We ran HSE06 on AuPt (space group P4/nmm, #129) (remark: doubtful: it includes the strain energy of another functional's geometry) and found that its energy relative to the CuPt-type phase is 6.21 meV/atom.